## AsBi$_{3}$S$_{3}$ (P2$_{1}$/m), (010) surface, 4.1-Å-thick slab
DFT (PBEsol) results
ionization potential (IP): 5.12 eV

## Cu2O3 (Fdd2), (010) surface, 8.9 Å film
r²SCAN+D3(BJ) results
ionization potential (IP): 6.89 eV

## BrI$_{2}$Na$_{3}$ (Immm), (010) surface, 9.4-Å-thick slab
rSCAN results
ionization potential (IP): 6.11 eV

## Hf2ZrTiSe8 (C2/m), sheet, 2 layers
r²SCAN+D3(BJ) results
ionization potential (IP): 5.80 eV

## KRbSe$_{5}$ (Cm), (010) surface, 12.6-Å-thick slab
DFT (r2SCAN) results
ionization potential (IP): 4.51 eV

## Cd5HgTe6 (C2), (100) surface, 6.9 Å film
hybrid DFT (HSE06) results
ionization potential (IP): 5.59 eV

## SbScTe (Pnma), (010) surface, 8.1-Å-thick slab
hybrid DFT (HSE06) results
ionization potential (IP): 4.87 eV

## Pb$_{4}$SSnTe$_{4}$ (Cm), (010) surface, 9.1-Å-thick slab
vdW-DF3-opt2 results
ionization potential (IP): 4.89 eV

## CsNO$_{3}$Os (Pnma), (010) surface, 10.9-Å-thick slab
DFT (PBEsol) results
ionization potential (IP): 6.88 eV

## CsLiO$_{4}$Se (F$\bar{4}$3m), (110) surface, 14.4-Å-thick slab
DFT (r2SCAN) results
ionization potential (IP): 6.87 eV

## ScAlTa2O8 (Cmmm), (100) surface, 9.7 Å film
SOGGA results
ionization potential (IP): 5.98 eV

## AgBiSr$_{2}$ (Fm$\bar{3}$m), (110) surface, 5.6-Å-thick slab
r²SCAN+D4 results
ionization potential (IP): 2.92 eV

## ordered GaTe$_{0.25}$S$_{0.75}$ (Cm), atomically thin sheet, 2 layers thick
DFT (LDA) results
remark: doubtful
ionization potential (IP): 4.90 eV

## InPS2Se2 (C2), (100) surface, 5.9 Å film
DFT (PBEsol) results
ionization potential (IP): 5.59 eV

## Ba$_{2}$CdSb$_{2}$ (Cmc2$_{1}$), (100) surface, 9.7-Å-thick slab
DFT (r2SCAN) results
ionization potential (IP): 3.65 eV

## KLiZnTe2 (C2/m), (100) surface, 18.0 Å film
HSE12 results
ionization potential (IP): 4.80 eV

## Cl$_{4}$K$_{2}$O$_{2}$Os (I4/mmm), (101) surface, 16.3-Å-thick slab
DFT (r2SCAN) results
ionization potential (IP): 6.34 eV

## ordered K$_{0.5}$Na$_{0.5}$GeAs (P3m1), (11$\bar{2}$0) surface, 3.8-Å-thick slab
TASK results
ionization potential (IP): 3.06 eV

## Bi$_{4}$Sb$_{2}$SeTe$_{8}$ (Cm), atomically thin sheet, 1L nanosheet
sX-LDA results
remark: doubtful
ionization potential (IP): 5.75 eV

## CuFe2S3 (Pnma), (010) surface, 9.6 Å film
hybrid DFT (HSE06) results
ionization potential (IP): 6.17 eV

## MgS$_{3}$Zn$_{2}$ (Imm2), (010) surface, 5.8-Å-thick slab
WC results
ionization potential (IP): 6.39 eV

## Sn$_{2}$SrTe$_{3}$ (Pmc2$_{1}$), (110) surface, 8.0-Å-thick slab
r²SCAN+rVV10 results
ionization potential (IP): 4.58 eV

## CdSnTe$_{4}$Zn$_{2}$ (I$\bar{4}$), (100) surface, 9.8-Å-thick slab
DFT (r2SCAN) results
ionization potential (IP): 5.27 eV

## BaInP (Pnma), (100) surface, 3.8-Å-thick slab
SG4 results
ionization potential (IP): 3.02 eV